Computed values

HSE06@PBE run on cesium silver antimony bromide double perovskite, (001) biaxial strain, ε = -3% finished: calculated smallest direct gap = 2.643 eV